{"compound": "Sn3TiMg2O10", "space_group": "#8", "method": "LDA", "lattice constant a [Å]": 10.13, "lattice constant b [Å]": 3.866, "lattice constant c [Å]": 10.10, "density [g/cm³]": 5.146, "mean distance to the nearest neighbour [Å]": 1.966, "β of the conventional cell [°]": 90.45}
{"compound": "CuInO", "space_group": "#15", "system": "at 4 GPa", "method": "r2SCAN", "lattice constant a [Å]": 6.832, "lattice constant b [Å]": 5.996, "lattice constant c [Å]": 10.33, "density [g/cm³]": 6.412, "mean distance to the nearest neighbour [Å]": 1.983, "shortest distance from In to its first shell of neighbours [Å]": 2.279}